First-principles data

[r2SCAN+rVV10//rev-vdW-DF2] Rh(111) with adsorbed CCHCHCHCCH₂CH₂CHO (remark: the same calculation in rev-vdW-DF2 missed its lab check; some starts fell apart, so it may be short-lived; the slab's lower magnetic state isn't used): ΔE_form with CH₄, H₂O and H₂ gases as the energy reference = 7.68 eV
[r2SCAN+rVV10//rev-vdW-DF2] AlCl₃I on Al-terminated Al₃Ti(110) (remark: the same calculation in rev-vdW-DF2 missed its lab check; some starts fell apart, so it may be short-lived): ΔE_form (ref. Al(s), HCl(g), HI(g), H₂(g)) = -5.99 eV
[HSE06] a Ge vacancy near the interface of SiO2 on Si0.75Ge0.25(001) strained to Si, 7.7 Å into the Si0.75Ge0.25 from interface 1, at a site bonded to 1 Ge + 3 Si, Fermi level at the VBM of Si0.75Ge0.25, against Ge (remark: one site in one model; not checked against measurements): formation energy, charge state +1 = 3.86 eV, formation energy, charge state 0 = 3.85 eV
[rev-vdW-DF2] Ni(CO)₃ adsorbate on Ni-terminated δ-Ni₂Si(100) (lattice axes b < a < c) (remark: this method missed its lab check): ΔE_form (ref. Ni(s), CH₄(g), H₂O(g), H₂(g)) = 3.32 eV
[r2SCAN] F_i in a-In-Ga-Zn-O (In:Ga:Zn = 1:3:2), fluoride site at q = -1, bond lengths F–Ga 2.04 Å and F–In 2.24 Å, EF at the CBM, referenced to ½F₂ (remark: a learned potential made the glass; not checked against measurements; one site in one model): formation energy of the defect in the -1 charge state = -3.55 eV
[HISS] interstitial H2O (molecular or as 2 OH) in low-density amorphous InGaZnO₄ (ρ = 4.75 g/cm³), mean over sites beside voids, Fermi level at the conduction band minimum, against water vapour (remark: a learned potential made the glass; not checked against measurements, and a related check on crystals missed; without dispersion): formation energy (charge 0, as two hydroxyls) = -1.56 eV, formation energy (charge 0, as a whole molecule) = -1.04 eV
[rev-vdW-DF2] Ni(111) with adsorbed CH₃N(CH)CH (remark: this method missed its lab check): ΔE_form with CH₄, NH₃ and H₂ gases as the energy reference = 3.36 eV
[optB88-vdW//rev-vdW-DF2] Ru(C2H5)Cp(CO) adsorbed on Ru(0001) (remark: the same calculation in rev-vdW-DF2 missed its lab check; some starts fell apart, so it may be short-lived): ΔE_form (ref. Ru(s), CH₄(g), H₂O(g), H₂(g)) = 7.06 eV
[r2SCAN] H_i near the amorphous SiO₂/amorphous InGaZnO₄ interface, model 2, within amorphous InGaZnO₄, 0.1 Å off interface 1, attached to 1 O in charge state q = +1, to 1 In and 1 Zn in charge state q = -1, electron chemical potential at the VBM of a-InGaZnO₄, H₂ molecules as reference (remark: one site in one model; not checked against measurements): formation energy, charge state +1 = -2.31 eV, formation energy, charge state -1 = 2.33 eV
[DD-PBE0] F at an interstitial site in amorphous In-Ga oxide (In:Ga = 1:1 at. ratio), site occupied as fluoride at defect charge -1, In cations 2.21, 2.32 and 2.39 Å from F, electron chemical potential at the CBM, ½F₂ reference state (remark: a learned potential made the glass; not checked against measurements; one site in one model): formation energy of the defect in the -1 charge state = -3.51 eV
[optB88-vdW//rev-vdW-DF2] cyclo[CH(Si)CHCHCHCH] adsorbed on Si-terminated TaSi2(10-12) (remark: the same calculation in rev-vdW-DF2 missed its lab check): ΔE_form with SiH₄, CH₄ and H₂ gases as the energy reference = 4.68 eV
[optB88-vdW//rev-vdW-DF2] HfI₂ on Si-terminated HfSi(210) (b < c < a setting) (remark: the same calculation in rev-vdW-DF2 missed its lab check): ΔEf (vs. Hf(s), HI(g), H₂(g)) = -4.25 eV
[DD-PBE0] N on O's site in amorphous In-Zn oxide (In:Zn = 1:2), at an O site originally bonded to In at 2.11 Å, In at 2.13 Å, In at 2.26 Å, In at 2.32 Å, Fermi level at the conduction band minimum, against ½N2 and ½O2 (remark: a learned potential made the glass; not checked against measurements, and a related check on crystals missed; one site in one model; includes a lasting rearrangement of the glass): formation energy of the defect in the +1 charge state = 5.28 eV
[r2SCAN+rVV10//rev-vdW-DF2] Al atom adsorbed on the W(110) surface (remark: the same calculation in rev-vdW-DF2 missed its lab check): formation energy referenced to solid Al = -0.64 eV
[HSE06 (relaxed in HSE06)] interstitially incorporated N₂ molecule in amorphous gallium-zinc oxide (Ga:Zn molar ratio of 1:5), located by a void, where at net charge 0 it sits as N₂ in molecular form, one N free of metal bonds and the other forming a 2.45 Å Zn–N bond, electron chemical potential at the CBM, referred to gaseous N₂ (remark: a learned potential made the glass; not checked against measurements; without dispersion; one site in one model): formation energy of the defect in the 0 charge state = 0.57 eV
[r2SCAN+rVV10//rev-vdW-DF2] SiBr₂Cl on Si-terminated Mo₃Si(110) (remark: the same calculation in rev-vdW-DF2 missed its lab check): formation energy relative to HCl(g), SiH₄(g), HBr(g) and H₂(g) = -3.98 eV
[DD-PBE0] interstitially incorporated O₂ molecule in amorphous indium-zinc oxide (In:Zn molar ratio of 2:1), relative to O₂ in the gas phase, Fermi level at the CBM, averaged over positions next to voids (remark: a learned potential made the glass; not checked against measurements, and a related check on crystals missed; without dispersion): formation energy of the defect in the 0 charge state = 1.35 eV, formation energy of the defect in the -1 charge state = 0.45 eV, formation energy of the defect in the -2 charge state = -0.10 eV
[HSE06 (relaxed in HSE06)] N on O's site in amorphous In-Ga-Zn oxide (In:Ga:Zn = 4:1:1), at an O site originally bonded to Ga at 2.07 Å, In at 2.18 Å, In at 2.19 Å, In at 2.20 Å, Fermi level at the conduction band minimum, against ½N2 and ½O2 (remark: a learned potential made the glass; not checked against measurements, and a related check on crystals missed; one site in one model): formation energy of the defect in the +1 charge state = 5.57 eV, formation energy of the defect in the 0 charge state = 4.99 eV, formation energy of the defect in the -1 charge state = 4.57 eV
[RPBE//rev-vdW-DF2] H atom adsorbed on Mo(110) at a Cl precoverage of 5.3 nm⁻², slab cell with a surface area of 1.12 nm² (remark: the same calculation in rev-vdW-DF2 missed its lab check on clean surfaces): ΔE_form, H₂(g) reference = -0.43 eV, ΔE_ads relative to the clean surface (positive = weaker adsorption) = 0.15 eV
[HSE06] substitutional Cl on the O site in amorphous In-Ga-O (In:Ga = 3:1), where the host O had bonds of 1.97 Å to Ga and 2.12, 2.19 and 2.32 Å to In, Fermi level at the bottom of the conduction band, with respect to 1/2 Cl₂ and 1/2 O₂ (remark: a learned potential made the glass; not checked against measurements; one site in one model; includes a lasting rearrangement of the glass): formation energy of the defect in the -1 charge state = 3.47 eV
[rev-vdW-DF2] RuH(PF₃)₄ adsorbed at the Ru/Si-terminated (110) face of CsCl-type RuSi (remark: this method missed its lab check; some starts fell apart, so it may be short-lived): ΔE_form (ref. Ru(s), HF(g), PH₃(g), H₂(g)) = -8.51 eV
[DD-PBE0] O at an interstitial site in amorphous Ga-Zn oxide (Ga:Zn = 2:1 at. ratio), at a site where it rests at charge 0 as a peroxide ion, with O bonded to Ga at 1.92 Å, Zn at 1.96 Å, and O bonded to Ga at 1.87 Å, Fermi level at the conduction band minimum, against ½O2 (remark: a learned potential made the glass; not checked against measurements, and a related check on crystals missed; one site in one model): formation energy of the defect in the 0 charge state = 1.30 eV, formation energy of the defect in the -2 charge state = -3.56 eV
[DD-PBE0] F on O's site in amorphous In-Ga-Zn oxide (In:Ga:Zn = 1:3:6), at an O site originally bonded to Ga at 1.87 Å, Ga at 1.92 Å, Zn at 2.02 Å, In at 2.42 Å, Fermi level at the conduction band minimum, against ½F2 and ½O2 (remark: a learned potential made the glass; not checked against measurements; one site in one model; may include the glass's own relaxation): formation energy of the defect in the +1 charge state = 0.23 eV
[r2SCAN+rVV10//rev-vdW-DF2] Pt(111) with adsorbed Al(CH₃) (remark: the same calculation in rev-vdW-DF2 missed its lab check): ΔEf (vs. Al(s), CH₄(g), H₂(g)) = -2.13 eV
[r2SCAN+rVV10//rev-vdW-DF2] Cu(111) with adsorbed Al(CH₃) (remark: the same calculation in rev-vdW-DF2 missed its lab check): ΔEf (vs. Al(s), CH₄(g), H₂(g)) = -0.14 eV
[HSE06 (relaxed in HSE06)] substitutional Cl on the O site in amorphous In-Zn-O (In:Zn = 1:3), mean across sites, EF at CBM, reservoirs ½Cl₂ and ½O₂ (remark: a learned potential made the glass; not checked against measurements; some sites trap no further electrons): formation energy of the defect in the +1 charge state = 1.46 eV
[RPBE//rev-vdW-DF2] Al(CH3)2ClI adsorbed on Al-terminated γ-TiAl(110) (remark: the same calculation in rev-vdW-DF2 missed its lab check): formation energy referenced to solid Al and gas-phase CH₄, HCl, HI and H₂ = -1.42 eV
[HSE06 (relaxed in HSE06)] fluorine substituting for oxygen in amorphous indium gallium zinc oxide (In:Ga:Zn = 5:1:6), at an O site originally bonded to Zn at 1.97 Å, In at 2.05 Å, In at 2.12 Å, Zn at 2.33 Å, Fermi level at the conduction band minimum, against ½F2 and ½O2 (remark: a learned potential made the glass; not checked against measurements; one site in one model; includes a lasting rearrangement of the glass): formation energy of the defect in the -1 charge state = 1.23 eV
[rev-vdW-DF2] CH₃NH on Ni/Si-terminated NiSi(111) (remark: this method missed its lab check): ΔE_form with CH₄, NH₃ and H₂ gases as the energy reference = -0.19 eV
[HSE06] interstitial H near the interface of HfO2/SiO2 on Si(110), 1.7 Å into the amorphous SiO2 from interface 4, the lower (110) face of Si against SiO2, bonded to 1 O at charge +1, bonded to 2 Hf at charge -1, Fermi level at the VBM of Si, against H2 molecules (remark: one site in one model; its depth differs with its charge; not checked against measurements): formation energy, charge state -1 = 2.23 eV
[RPBE//rev-vdW-DF2] SiCH₃ on the silicon-terminated PtSi(011) surface, Miller index referred to axes b < a < c (remark: the same calculation in rev-vdW-DF2 missed its lab check): ΔE_form with CH₄, SiH₄ and H₂ gases as the energy reference = 0.36 eV
[HISS] F at an interstitial site in amorphous Ga-Zn oxide (Ga:Zn = 1:1 at. ratio), fluoride site at q = -1, F–Zn bond lengths 2.03 and 2.05 Å, Fermi level at the CBM, referenced to ½F₂ (remark: a learned potential made the glass; not checked against measurements; one site in one model): formation energy of the defect in the -1 charge state = -4.23 eV